Calculated properties

According to PBE, cadmoindite (CdIn2S4) has a directional harmonic mean hole mass ⟨1/mh*⟩⁻¹ of 1.002 m_e. Measurements on it find a hole mass of 0.3 m_e.